DFT results

With PBEsol, we obtain for ordered Cd$_{0.25}$Hg$_{0.25}$Zn$_{0.5}$Te in No. 111 an effective mass of electrons of 0.04 m0.
Calculations on MgMo$_2$O$_4$ in No. 227 (under 9 GPa) with PBEsol yield a V/N of 10.5 Å³ per atom.